First-principles data

Calculations on Mo$_2$Fe$_4$O$_9$ [#2] with r2SCAN+U yield a volume of 10.8 Å³ per atom.

Calculations on Sr2Al2O5 [P-3m1] with r²SCAN yield a volume of 13.4 Å³ per atom.

Calculations on Bi$_4$GaZn$_3$Y [#107] with r2SCAN+rVV10 yield a volume of 25.1 Å³ per atom.

With r2SCAN+rVV10, we obtain for BiVTa$_2$ [#164] a volume of 20.6 Å³ per atom.